Crystal & Symmetry & Method & Average volume per atom [Å^3/atom] \\
\hline
MgZr2Rh & P4mm & r2SCAN & 19.6 \\